Computed values

Q: What does LAK on r2SCAN geometries give for an In atom (bonded to 5 O; to 6 O without the defect; 2.39 Å from the defect) at an O vacancy (charge 0; the missing O was bonded to 4 In; nearest metals In at 1.7 Å, In at 2.4 Å, In at 2.5 Å, In at 2.8 Å and Zn at 3.7 Å) in amorphous ternary oxide containing indium and zinc in a mole ratio of 2 to 1 (remark: such values missed their lab check, which had only other elements; a learned potential made the glass; includes a lasting rearrangement of the glass)?
A: The ¹¹⁵In quadrupolar coupling constant C_Q is -72 MHz.

Task: estimate the PBEsol ΔSCF on r2SCAN+rVV10 geometries result for a C atom (bonded to 3 F and C; C-F 1.32 to 1.41 Å, C-C 1.50 Å) of intact adsorbed hexafluoroacetylacetone (enol) on bare (010) β-Ga$_{2}$O$_{3}$ (0.73 nm⁻² coverage) (remark: its lab check passed, but had no case like this; the surface is metastable, as it has a lower form; at best metastable, as a reacted form is lower; a bond of the surface opens; less sure, as electrons probably drifted into a level that the hole pulls down).
Answer: C 1s BE (vs. E$_{vac}$ of the adsorbate-free surface, one-point calibration to experiment) 298.32 eV

Task: estimate the r²SCAN result for an In atom (bonded to 4 O; to 5 O without the defect; 2.57 Å from the defect) at an O vacancy (charge 0; the missing O was bonded to 1 In and 3 Zn; nearest metals Zn at 1.7 Å, Zn at 1.9 Å, Zn at 2.0 Å, In at 2.6 Å and Zn at 3.1 Å) in amorphous ternary oxide containing indium and zinc in a mole ratio of 1 to 5 (remark: such values missed their lab check, which had only other elements; a learned potential made the glass; it may ionize in a larger cell).
Answer: ¹¹⁵In quadrupolar coupling constant C_Q 320 MHz and quadrupolar asymmetry 0.61

Task: estimate the r2SCAN+rVV10 result for RuO4 adsorbed on amorphous HfO2 with 6.7 F per nm² (coverage 0.84 per nm², intact) (remark: the gap nearly closes, so it's sensitive to the cell and method; one small patch, and a learned potential made the glass; the surface is metastable, as it has a lower form).
Answer: surface distortion energy 0.12 eV, energy cost of distorting the adsorbate from its free geometry to its adsorbed geometry 0.04 eV, interaction term of the adsorption energy, with adsorbate and surface in their deformed geometries -1.22 eV, adsorption energy contribution from nonlocal vdW correlation -0.44 eV, ΔZPE_ads 0.02 eV and largest harmonic wavenumber of the adsorbed species 993 cm-1

Q: What does LAK with a full core hole on r2SCAN geometries give for an O atom (neighbours Zn at 1.96 Å (which has 4 O), Zn at 2.01 Å (4 O), Zn at 2.02 Å (4 O), In at 2.13 Å (5 O)) in amorphous ternary oxide containing indium and zinc in a mole ratio of 1 to 2 (melt-quench model no. 6, without defects, 1 eV smearing, energy calibration from the experimental ZnO peak position) (remark: not checked against measurements; a learned potential made the glass)?
A: The O K-edge XAS peak cross-section (1st of 2 peaks) is 1.10 Mb and the O K-edge absorption cross section at the 2nd of 2 peaks is 0.68 Mb.

Q: What does PW6B95-D3(BJ)//ωB97X-D3(BJ) give for the product complex of the gas-phase abstraction MoO2(acac)2 + OH → MoO2(CH3C(O)CHC(CH2)O)(acac) + H2O (doublet; acac: acetylacetonate) (remark: not checked against measurements)?
A: The enthalpy at 298 K with respect to the infinitely separated reactants is -136.3 kJ mol⁻¹.

Task: estimate the r²SCAN result for a zirconium–oxygen divacancy (V$_{Zr}$–V$_{O}$) in HfZrO$_{4}$ (Pc) (O site, 1 Hf + 2 Zr neighbours at a mean 2.11 Å, net moment 1 μB at charge -1 and 0 μB at charge -2) (remark: one charge is never the lowest (negative U); such energies were too low in their lab check).
Answer: E$_{em}$ for electron capture at q = -1 (vertical, if radiative) 2.42 eV

Q: What does HSE06//r2SCAN+rVV10 give for a rearranged form of bare monoclinic ZrO2(001), after replacing 0.9 O per nm² by S (simulation cell with a 1.07 nm² cross-section parallel to the surface)?
A: The vacuum-referenced VBM of the slab's upper half is -7.56 eV and the vacuum-referenced CBM projected on the upper half of the slab is -3.35 eV.

Task: estimate the r2SCAN+rVV10 result for a surface O atom (bonded to 3 Mo, and to Ti of the adsorbate; 0.1 Å above the adsorbate-free surface's top heavy atom; one of 2 alike) beside reacted Ti(OiPr)4 (split into C9H21O3Ti (on Mo and O) and C3H7O (on Mo)) on Mo(110) slab with a p(2×1) array of O adatoms in threefold-coordinated hollows (½ monolayer) (0.55 nm⁻² coverage) (remark: other products may be lower).
Answer: d$_{min}$(O–Mo) 2.02 Å, O-Mo bond length (max) 2.20 Å and O(surface)-Ti(adsorbate) bond distance 2.07 Å

Task: estimate the PBEsol result for the band of the C-C stretch of CH3 bonded to C (mixed with the symmetric N-C stretch of CH2 bonded to C and N; rock of CH3 bonded to C; the higher in wavenumber of 2 such; 5 modes per cell) at the reacting site after the step O-H* + Hf(NEt2)4 → O-Hf(NEt2)3* + HNEt2 on hydroxylated α-cristobalite SiO$_{2}$(101) (single silanols, 4.9 OH/nm²) (cell covering 1.6 square nanometres) (remark: such values missed their lab check in r2SCAN+rVV10; the product may have lower forms).
Answer: mean harmonic wavenumber weighted by IR intensity 1025 cm-1

Task: estimate the r2SCAN molecular dynamics result for the recoil ejection of Cl from the surface of initially bare TiN(111), ending in Ti, then modified (N replaced by 3 Cl: 1.1 per nm²) (outward normal impulse on an outermost chlorine atom bound to the surface via 3 titanium neighbors, recoil energy 5.44 eV, one trajectory in a 0.93 nm² simulation cell at 0 K).
Answer: restoring force F acting on the recoiling Cl atom at 9.78 fs 2.23 eV/Å, restoring force F acting on the recoiling Cl atom at 21.14 fs 2.16 eV/Å, restoring force F acting on the recoiling Cl atom at 34.5 fs 1.69 eV/Å, restoring force F acting on the recoiling Cl atom at 47.62 fs 1.26 eV/Å, restoring force F acting on the recoiling Cl atom at 64.46 fs 0.80 eV/Å and restoring force F acting on the recoiling Cl atom at 86.91 fs 0.35 eV/Å

Task: estimate the harmonic transition-state theory on optB88-vdW//rev-vdW-DF2 result for MoO$_{2}$Br$_{2}$(ads) → MoOBr$_{2}$(ads) + O(ads) on MoSi$_{2}$(112) (tetragonal, Si termination, Br precoverage 6.5 nm⁻²) (1.24 nm² of surface per periodic cell) (remark: the same calculation in rev-vdW-DF2 missed its lab check on clean surfaces' barriers; the surface itself rearranges; it may split as it lands; the layer has a lower arrangement that the search missed; the saddle has no imaginary mode on a rigid slab; may be too fast, as any rise to the separated fragments isn't counted).
Answer: log₁₀ of the forward rate constant k$_{f}$ (s⁻¹) at 200 °C 0.6, log₁₀ of the forward rate constant k$_{f}$ (s⁻¹) at 300 °C 2.7 and log₁₀ of the forward rate constant k$_{f}$ (s⁻¹) at 400 °C 4.2

Q: What does CCSD(T)//ωB97X-D3(BJ) give for RuCl₂(CO)₂ + N₂O → RuOCl₂(CO)₂ + N₂ (O transfer, gas phase) (remark: the same calculation in ωB97M-V missed its lab check on transition metals' reaction enthalpies; spin-contaminated; a ground state's spin is unsure)?
A: The enthalpy of reaction at 298 K is -111.3 kJ mol⁻¹.

Task: estimate the HSE06 on r2SCAN geometries result for an In atom (with a share of the trapped electrons; neighbours O at 2.07, 2.07, 2.23 and 2.47 Å; nearest metal In at 2.84 Å; 1.63 Å from the defect) at an O vacancy with one H 2.1 Å away (charge -1; as H on metal; the missing O was bonded to 3 In; the metals nearest to the vacant site are In at 1.6 Å, In at 1.8 Å, In at 2.1 Å, In at 3.6 Å and In at 3.8 Å) in In$_{2}$O$_{3}$ in the amorphous state (remark: such values missed their lab check, which had only other elements; a learned potential made the glass; it may ionize in a larger cell; metals trap two of the electrons, and in HSE06 such forms are almost never as stable as charge +1).
Answer: ¹¹⁵In quadrupolar coupling constant C_Q 265 MHz and quadrupolar asymmetry 0.46

Task: estimate the HSE06 result for Si at the C site near the SiO$_{2}$/polar 4H-SiC interfaces, model no. 3 (z = 5.8 Å on the 4H-SiC side of interface 2 (C-face (000$\bar{1}$) 4H-SiC against SiO$_{2}$), bonded to 4 Si atoms) (remark: one site in one model).
Answer: M$_{tot}$ (spin) for charge state +1 1 μB, shortest bond length of the Si atom, to Si, charge state +1 2.158 Å, IAO charge of the Si atom, charge state +1 -0.10 e and largest Hirshfeld-projected spin on any one atom, an Si atom, charge state +1 0.23 μB

Q: What does r2SCAN ΔSCF give for a H–Mg defect pair (H$_{i}$–Mg$_{Ti}$) in antiferrodistortive SrTiO$_{3}$ (charge -1, atom: O with 1 H at 0.98 Å, 1 Mg at 2.08 Å, 1 Ti at 2.08 Å and 4 Sr at 2.63 to 3.00 Å, 1.0 Å from the defect) (remark: such values missed their lab check)?
A: The O 1s core-level shift relative to the same site in the perfect crystal is 1.88 eV, the O 1s binding energy minus its site-averaged value in the defect-free lattice is 1.89 eV, the initial-state O 1s binding-energy shift with respect to the corresponding site in the pristine crystal is 0.81 eV and the screening contribution to the O 1s binding-energy shift with respect to the corresponding site in the pristine crystal is 1.07 eV.

Q: What does r2SCAN on PBEsol geometries give for randomly distributed O interstitials in Co$_{2}$Si (Pnma) (6.2 for every 100 sites of the host lattice, starting from ferromagnetic order) (remark: any ferromagnetism of this host is weak, and may not be real; this functional tends to overestimate metals' moments)?
A: The DOS at E$_{F}$ is 0.49 states/(eV atom).

Task: estimate the RPBE on r2SCAN geometries result for In on Al's site in Mo3Al (Pm-3n) (remark: not checked against measurements).
Answer: defect formation energy of dissolved In, chemical potentials fixed by bulk In and bulk Al 1.82 eV

Q: What does RPBE give for substitutional Zn on the Ir site at the Σ3 (112)[1$\bar{1}$0] symmetric tilt grain boundary of CsCl-type IrAl (areal solute density 1/0.88 nm⁻²) (remark: not checked against measurements)?
A: The Rice-Wang strengthening energy per solute atom (positive = strengthening, negative = embrittling), solute in its most stable site on either fracture surface is -1.48 eV.

Q: What does harmonic transition-state theory on optB88-vdW//rev-vdW-DF2 give for the dissociation of adsorbed Rh(CH$_{2}$CHCH$_{2}$)(CO)$_{2}$ into adsorbed Rh(CH$_{2}$CHCH$_{2}$)(CO) and CO on the Al/Rh-terminated RhAl(110) surface bearing 7.9 H atoms per nm² (1.01 nm² of surface per periodic cell) (remark: the same calculation in rev-vdW-DF2 missed its lab check on clean surfaces' barriers; may be too fast, as any rise to the separated fragments isn't counted)?
A: The log₁₀ of the forward rate constant k$_{f}$ (s⁻¹) at 200 °C is 8.6, the log₁₀ of the forward rate constant k$_{f}$ (s⁻¹) at 300 °C is 9.3, the log₁₀ of the forward rate constant k$_{f}$ (s⁻¹) at 400 °C is 9.9 and the log10 of the reactive sticking probability at 300 °C, assuming no blocking by the layer is 0.0.

Q: What does PBE0-D3(BJ)/SMD//B3LYP-D4 give for HF$_{2}$⁻ attack on a SiHF$_{2}$-GeH$_{3}$ cluster representing SiGe with Si–Ge bond rupture in aqueous medium (associative pathway, 3 additional explicit waters, etchant concentration 1 mol/L) (remark: this method missed its lab check)?
A: The Gibbs free energy change at 25 °C from the separated reactants to transition state 1 (Si-F bond-forming step) is 27.7 kJ mol⁻¹.

Q: What does r2SCAN+rVV10 on rescaled rev-vdW-DF2 geometries give for Co-doped Ru(10$\bar{1}$0) (one substitutional dopant, site 4.6 Å below the surface) (remark: the same calculation in rev-vdW-DF2 missed its lab check on pure metals; its moment differs between functionals, so its structure may too; a lower magnetic state may have been missed)?
A: The formation energy of substitutional Co with respect to elemental solid Ru and ferromagnetic bulk Co is 0.44 eV.

Q: What does PBEsol on HSE06 geometries give for an O–Hf defect pair (O$_{i}$–Hf$_{Al}$) in sapphire (Al$_{2}$O$_{3}$) (charge 0, spin 1/2, about C1 symmetry, nucleus: Hf with 7 O at 2.00 to 2.21 Å, part of the defect, 3.8 Å from the atom with the most spin) (remark: this charge is never the stable one)?
A: The local spin population from Voronoi analysis is 0.020 electrons.

Task: estimate the r²SCAN result for substitutionally Nb-doped MgZnO$_{2}$ (Pmc21), Nb_Mg on 3.12% of the Mg sites, 6.6×10²⁰ cm⁻³ (non-SOC calculation, ordered alloy host at its undoped r2SCAN lattice constants, periodic neutral impurity array) (remark: not checked against measurements; one dopant per cell can't show mixed charge states).
Answer: ratio of free-electron concentration to dopant concentration 1